Formula  Symmetry  Theory  Result
NiNb2O6  Pbcn  r2SCAN+U  number of 3d electrons per nickel atom in filled states 8.2; mean energy of the filled nickel 3d states measured from the valence band edge -2.31 eV; number of 4d electrons per niobium atom in filled states 2.5; mean energy of the filled niobium 4d states measured from the valence band edge -3.89 eV; number of 2p electrons per oxygen atom in filled states 4.9; mean energy of the filled oxygen 2p states measured from the valence band edge -2.72 eV
YIr2GaSi  P4/nmm  r²SCAN  number of 4d electrons per yttrium atom in filled states 2.0; mean energy of the filled yttrium 4d states measured from the Fermi level -3.13 eV; number of 5d electrons per iridium atom in filled states 8.1; mean energy of the filled iridium 5d states measured from the Fermi level -3.30 eV; number of 4s electrons per gallium atom in filled states 1.1; mean energy of the filled gallium 4s states measured from the Fermi level -7.27 eV
Zr3RuRh2Ga3  P-62m  r²SCAN  number of 4s electrons per gallium atom in filled states 1.1; mean energy of the filled gallium 4s states measured from the Fermi level -6.92 eV; number of 4p electrons per gallium atom in filled states 2.2; mean energy of the filled gallium 4p states measured from the Fermi level -2.87 eV
Rb4CdNp3O12  Im-3m  r2SCAN+U  number of 5f electrons per neptunium atom in filled states 3.6; mean energy of the filled neptunium 5f states measured from the valence band edge -1.41 eV; number of 2p electrons per oxygen atom in filled states 4.7; mean energy of the filled oxygen 2p states measured from the valence band edge -1.98 eV
Zr2Ir2Sn  P4/mbm  r²SCAN  number of 5p electrons per tin atom in filled states 2.8; mean energy of the filled tin 5p states measured from the Fermi level -3.37 eV
Ce4ThO9  I-4  r2SCAN+U  number of 5f electrons per thorium atom in filled states 0.6; mean energy of the filled thorium 5f states measured from the Fermi level -3.50 eV; number of 2p electrons per oxygen atom in filled states 4.7; mean energy of the filled oxygen 2p states measured from the Fermi level -3.76 eV
ZnAlB  P-3m1  r²SCAN  number of 3d electrons per zinc atom in filled states 10; mean energy of the filled zinc 3d states measured from the Fermi level -7.76 eV; number of 3p electrons per aluminum atom in filled states 2.1; mean energy of the filled aluminum 3p states measured from the Fermi level -5.27 eV; number of 2p electrons per boron atom in filled states 2.8; mean energy of the filled boron 2p states measured from the Fermi level -5.80 eV
C15H14BrN2O3V  Pc  r2SCAN+rVV10  number of 2p electrons per nitrogen atom in filled states 3.7; mean energy of the filled nitrogen 2p states measured from the valence band edge -5.11 eV; number of 1s electrons per hydrogen atom in filled states 0.7; mean energy of the filled hydrogen 1s states measured from the valence band edge -5.74 eV; number of 3d electrons per vanadium atom in filled states 3.0; mean energy of the filled vanadium 3d states measured from the valence band edge -3.10 eV
CeGe2O6  C2/c  r²SCAN  number of 5d electrons per cerium atom in filled states 1.4; mean energy of the filled cerium 5d states measured from the valence band edge -2.43 eV; number of 4f electrons per cerium atom in filled states 0.9; mean energy of the filled cerium 4f states measured from the valence band edge -1.07 eV; number of 4s electrons per germanium atom in filled states 0.5; mean energy of the filled germanium 4s states measured from the valence band edge -6.75 eV
BiSnS2Cl  C2/m  r2SCAN+rVV10  number of 6s electrons per bismuth atom in filled states 1.9; mean energy of the filled bismuth 6s states measured from the valence band edge -11.06 eV; number of 6p electrons per bismuth atom in filled states 2.2; number of 5s electrons per tin atom in filled states 1.9; mean energy of the filled tin 5s states measured from the valence band edge -5.59 eV; number of 5p electrons per tin atom in filled states 1.5
C10H8CaCuO11  C2/c  r2SCAN+rVV10  number of 2p electrons per oxygen atom in filled states 4.8; mean energy of the filled oxygen 2p states measured from the valence band edge -3.86 eV
LaRh2Ir  R-3m  r²SCAN  number of 5d electrons per iridium atom in filled states 7.9; mean energy of the filled iridium 5d states measured from the Fermi level -2.63 eV
C7H6Cl2OS  P212121  r2SCAN+rVV10  number of 3p electrons per sulfur atom in filled states 2.7; mean energy of the filled sulfur 3p states measured from the valence band edge -4.93 eV; number of 3p electrons per chlorine atom in filled states 5.1; mean energy of the filled chlorine 3p states measured from the valence band edge -3.16 eV
UFeGa5  P4/mmm  r²SCAN  number of 4s electrons per gallium atom in filled states 1.0; mean energy of the filled gallium 4s states measured from the Fermi level -6.28 eV; number of 4p electrons per gallium atom in filled states 1.9; mean energy of the filled gallium 4p states measured from the Fermi level -3.29 eV
bromine (Br)  Cmce  r2SCAN+rVV10  number of 4p electrons per bromine atom in filled states 5.0; mean energy of the filled bromine 4p states measured from the valence band edge -2.31 eV
ordered K1.5Na0.5FeO4  P-3m1  r2SCAN+U  number of 3p electrons per potassium atom in filled states 6.0; mean energy of the filled potassium 3p states measured from the valence band edge -11.52 eV; number of 3d electrons per iron atom in filled states 5.7; mean energy of the filled iron 3d states measured from the valence band edge -4.88 eV; number of 2p electrons per oxygen atom in filled states 4.8; mean energy of the filled oxygen 2p states measured from the valence band edge -2.24 eV